{"compound": "K2NiF4-type strontium orthotitanate", "system": "conduction electrons", "method": "HSE06 + SOC", "thermopower S with 1e+18 carriers/cm³ at room temperature [uV/K]": -539, "thermopower S with 1e+19 carriers/cm³ at room temperature [uV/K]": -340, "thermopower S with 1e+20 carriers/cm³ at room temperature [uV/K]": -145, "thermopower S with 1e+21 carriers/cm³ at room temperature [uV/K]": -20}
{"compound": "tetragonal LaOBr (lanthanum oxybromide)", "space_group": "#129", "system": "at 600 K", "method": "DFT-r2SCAN", "median heat-carrier MFP [nm]": 9.1, "median group velocity of heat-carrying phonons [km/s]": 2.5, "median phonon lifetime (heat-carrying modes) [ps]": 3.7}